DFT results

tetragonal Ir4Pt2AlCo5 (I4/mmm); PBEsol (remark: doubtful); magnetic moment 0.56 μB per atom
tetragonal Mn4Ir2Co4NiPdGa4 (I-42m); r2SCAN; magnetic moment 1.19 μB per atom